First-principles data

Crystal & Case & Theory & Closest nonbonded contact between adsorbate H and surface C [Å] & Largest change in Hf–N bond distance upon adsorption [Å] \\
\hline
Hf(NMe2)4 adsorbed on a free sheet of graphene & coverage 0.77 per nm², intact & r²SCAN+rVV10 & 2.76 & 0.016 \\